Calculated properties

At the DFT-PBEsol level, orthorhombic Pb₂NbTiO₆ (Pmm2, no. 25) shows an electronic density of states near the Fermi level (within about 0.4 eV) of 0.250 states/eV per atom.
At the vdW-DF-cx level, cubic Li₂AuGa (F-43m, no. 216) shows an electronic density of states near the Fermi level (within about 0.4 eV) of 0.305 states/eV per atom.
According to DFT-PBEsol, substitutional Hf on the Sc site in hexagonal ScRu₂ (P6₃/mmc, no. 194) (with 25% hafnium) has an electronic density of states near the Fermi level (within about 0.4 eV) of 1.020 states/eV per atom.
According to DFT-PBE, a neutral Nb-on-Mo antisite in monoclinic NbMoSe₄ (Cm, no. 8) (periodic cell with 36 atoms) (remark: doubtful) has an electronic density of states near the Fermi level (within about 0.4 eV) of 0.493 states/eV per atom.
According to DFT (LDA), W3Mo5N8 (Cm) has an electronic density of states near the Fermi level (within about 0.4 eV) of 0.378 states/eV per atom.
According to DFT (LDA), substitutional B on the Si site (next to 1 C) in tetragonal SnCSi₆ (P-42m, no. 111) (1 out of 24) has an electronic density of states near the Fermi level (within about 0.4 eV) of 0.239 states/eV per atom.
According to DFT (LDA), substitutional Au on the Ni site (next to 3 Cd, 2 Ni and 6 Ti) in hexagonal TiNiCd (P-62m, no. 189) (with 11.1% gold) has an electronic density of states near the Fermi level (within about 0.4 eV) of 0.899 states/eV per atom.
According to PBE+D3(BJ), Mo substituting for Nb in VNbSe4 (P-6m2) (1 in 4) has an electronic density of states near the Fermi level (within about 0.4 eV) of 0.544 states/eV per atom, a spin polarisation of the electronic states near the Fermi level of -17.01 %, a net magnetic moment of the simulation cell (spin only) of 3.561 Bohr magnetons and a maximum site-projected spin moment of 0.827 Bohr magnetons.